## RbBeI$_{3}$ (C2/m, monoclinic), Se$_{I}$ defect (3-fold site), sublattice concentration 1/18
DFT (r2SCAN) results
substitution energy: 1.33 eV

## N2H3I3 (P21/m)
HISS results
computed widest gap near the Fermi level: 2.159 eV
computed gap between filled and empty levels: 2.159 eV

## Ca$_{2}$MgAu$_{4}$Ga$_{3}$ (P-4m2, tetragonal), Au$_{Ga}^{×}$ defect (4-fold site), supercell size: 30 atoms
DFT (r2SCAN) results
density of states within about 0.4 eV of the Fermi level: 0.410 states/eV per atom

## Mg2RhIn3 (Pmma), neutral O interstitial, 24-atom cell, from the pure elements
DFT (r2SCAN) results
defect formation energy: -1.67 eV

## Cd4ZnS5 (Imm2), (100) surface, 8.1 Å film
HSEsol results
ionization energy: 6.65 eV

## rubidium copper trifluoride (P4/mbm, tetragonal), Rb$_{i}^{×}$ defect, pure-element reservoirs, 30-atom supercell
BEEF-vdW results
remark: doubtful: it includes the strain energy of another functional's geometry
defect formation energy: 2.47 eV

## Hf$_{2}$IrAl$_{3}$ (P6$_{3}$/mmc, hexagonal)
hybrid DFT (HSE06) results
density of states within about 0.4 eV of the Fermi level: 0.604 states/eV per atom

## Ga$_{5}$AlN$_{6}$ (Pm, monoclinic), O$_{i}^{×}$ defect, pure-element reservoirs, 24-atom supercell
hybrid DFT (HSE06) results
remark: doubtful: it includes the strain energy of another functional's geometry
defect formation energy: 1.61 eV